Simulation summary

Co(VO)2(PO4)2·4H2O (P-1) by r²SCAN+U → specific heat cv at 298 K 0.828 J/g·K
tetragonal Ca₂SSe (P4/mmm) by DFT (r2SCAN) → specific heat cv at 298 K 0.490 J/g·K
monoclinic CuF₆Zn₂ (P2₁/c) by DFT (r2SCAN) → specific heat cv at 298 K 0.627 J/g·K
triclinic F₄SnZn (P1̄) by DFT (r2SCAN) → specific heat cv at 298 K 0.514 J/g·K
orthorhombic O₃PtSr (Cmcm) by DFT (r2SCAN) → specific heat cv at 298 K 0.292 J/g·K
trigonal F₂O₆PtS₂ (P3̄) by r²SCAN+rVV10 → specific heat cv at 298 K 0.465 J/g·K
rhombohedral AlIn₂O₆V (R3) by r²SCAN+U → specific heat cv at 298 K 0.465 J/g·K
monoclinic GeHK (P2₁/m) by r²SCAN+rVV10 → specific heat cv at 298 K 0.491 J/g·K
monoclinic BaCo₂O₇Sn₂ (C2/m) by r²SCAN+U → specific heat cv at 298 K 0.401 J/g·K
olivine AsLiMgO₄ by DFT (r2SCAN) → specific heat cv at 298 K 0.741 J/g·K
monoclinic MgO₆V₂ (C2/c) by DFT (r2SCAN) → specific heat cv at 298 K 0.723 J/g·K
Sr2Al2GeO7 (P21) by DFT (r2SCAN) → specific heat cv at 298 K 0.524 J/g·K
orthorhombic BiCa₂MgSb (Cmc2₁) by r²SCAN+rVV10 → specific heat cv at 298 K 0.274 J/g·K
MgZrN2 (R-3m) by DFT (r2SCAN) → specific heat cv at 298 K 0.529 J/g·K
SrPt(BO3)2 (R-3) by DFT (r2SCAN) → specific heat cv at 298 K 0.390 J/g·K
rhombohedral Cu₃S₃Sc (R3̄) by DFT (r2SCAN) → specific heat cv at 298 K 0.486 J/g·K